First-principles data

| crystal | case | theory | remark | frozen-atom removal energy (to take neutral HfCl far away with every atom frozen) [eV] |
|---|---|---|---|---|
| rearranged form of bare monoclinic HfO2(001), then modified (added HCl: 0.9 per nm²) | recoil ejection of HfCl from the surface, kick along the outward normal to the group HfCl as a whole with ligands that it shared with its neighbours, which has 5 Hf-O and 1 Cl-Hf bonds to the surface and whose Hf lies 1.97 Å below the highest atom, 1.06 nm² cell at 0 K | r2SCAN meta-GGA | not checked against measurements | 20.93 |